First-principles data

Q: What does HSE12 give for tetragonal PtCu (P4mm)?
A: The atomic volume is 13.5 Å3/atom.

Task: estimate the HSE result for hexagonal LaCu (P63/mmc).
Answer: atomic volume 26.1 Å3/atom